Computed values

* Y3AuIn2 [P4/mmm]: r2SCAN electrons per atom (filled shells, Y 4d) 2.1, band centre from the Fermi level (filled shells, Y 4d) -2.25 eV, electrons per atom (filled shells, Au 5d) 9.6, band centre from the Fermi level (filled shells, Au 5d) -5.13 eV, electrons per atom (filled shells, In 5s) 1.2, band centre from the Fermi level (filled shells, In 5s) -5.81 eV
* C15H13N3O3 [P-1]: r²SCAN+rVV10 electrons per atom (filled shells, C 2p) 2.8, band centre from the valence band top (filled shells, C 2p) -5.06 eV, electrons per atom (filled shells, H 1s) 0.7, band centre from the valence band top (filled shells, H 1s) -5.83 eV, electrons per atom (filled shells, O 2p) 4.3, band centre from the valence band top (filled shells, O 2p) -4.19 eV
* Mn4FeCo10Ga5 [R-3m]: r2SCAN electrons per atom (filled shells, Mn 3d) 5.7, band centre from the Fermi level (filled shells, Mn 3d) -2.24 eV, electrons per atom (filled shells, Fe 3d) 6.6, band centre from the Fermi level (filled shells, Fe 3d) -2.96 eV, electrons per atom (filled shells, Co 3d) 7.9, band centre from the Fermi level (filled shells, Co 3d) -1.79 eV
* Pd3PtAl3Si [R3]: r2SCAN electrons per atom (filled shells, Pd 4d) 9.3, band centre from the Fermi level (filled shells, Pd 4d) -4.52 eV, electrons per atom (filled shells, Pt 5d) 9.0, band centre from the Fermi level (filled shells, Pt 5d) -4.79 eV, electrons per atom (filled shells, Al 3p) 2.2, band centre from the Fermi level (filled shells, Al 3p) -4.90 eV
* La3Ni2Cu2Ge2Si2 [Immm]: r2SCAN electrons per atom (filled shells, Cu 3d) 9.7, band centre from the Fermi level (filled shells, Cu 3d) -3.41 eV, electrons per atom (filled shells, Ge 4s) 1.4, band centre from the Fermi level (filled shells, Ge 4s) -8.41 eV, electrons per atom (filled shells, Ge 4p) 3.1, band centre from the Fermi level (filled shells, Ge 4p) -2.33 eV
* PbTc2O6 [R-3m]: r2SCAN electrons per atom (filled shells, O 2p) 4.8, band centre from the Fermi level (filled shells, O 2p) -4.50 eV
* Y2Co(SO4)2(TeO3)2 [P-1]: r²SCAN+U electrons per atom (filled shells, Y 4d) 1.1, band centre from the valence band top (filled shells, Y 4d) -4.15 eV, electrons per atom (filled shells, Co 3d) 7.2, band centre from the valence band top (filled shells, Co 3d) -2.29 eV, electrons per atom (filled shells, Te 5s) 1.3, band centre from the valence band top (filled shells, Te 5s) -8.46 eV
* Sc2Rh4ZnIn [P4/mmm]: r2SCAN electrons per atom (filled shells, In 5s) 1.1, band centre from the Fermi level (filled shells, In 5s) -6.31 eV, electrons per atom (filled shells, In 5p) 2.2, band centre from the Fermi level (filled shells, In 5p) -3.22 eV